Calculated properties

According to r2SCAN, tantalum trialuminide (TaAl3) (space group I4/mmm) (D0₂₂, [110] uniaxial compression, all other stress components zero) (remark: past the first instability in r2SCAN) has a shortest Ta-Al distance (among the unstrained crystal's neighbours, at the highest stress) of 1.9 Å, a longest Ta-Al distance (among the unstrained crystal's neighbours, at the highest stress) of 2.81 Å, a shortest Al-Al distance (among the unstrained crystal's neighbours, at the highest stress) of 1.9 Å and a longest Al-Al distance (among the unstrained crystal's neighbours, at the highest stress) of 2.81 Å.